DFT results

HSE06 predicts that orthorhombic TaPtGe (No. 62) has a computed bandgap energy of 0.00 eV.
PET-OMat-S (machine-learned potential) predicts that tetragonal Ni2CuSn (No. 123) has a Debye temperature Θ_D from the average sound velocity of 347.6 K.